| formula | symmetry | functional | calculated energy band gap [eV] | experimental value |
|---|---|---|---|---|
| NiGdC2 | Amm2 | r2SCAN | 0.00 | - |
| ScPaS4 | R-3m | r2SCANh | 1.62 | - |
| AlScCO | R-3m | PBE0 | 1.86 | - |
| tetragonal double perovskite WCdSr2O6 | I4/m | HSE06 | 4.63 | - |
| TlLaSe2 | R-3m | r2SCAN | 2.00 | - |
| Mg3CdS4 | Pmn21 | G0W0 with spin-orbit coupling | 4.65 | - |
| L10 PtNi | P4/mmm | OFR2 | 0.00 | Pt0.5Ni0.5 (alloy, disordered fcc, Fm-3m): band gap 0 eV (a metal, no gap) |
| Pb2Be2AsP3 | C2 | HSE06 | 0.54 | - |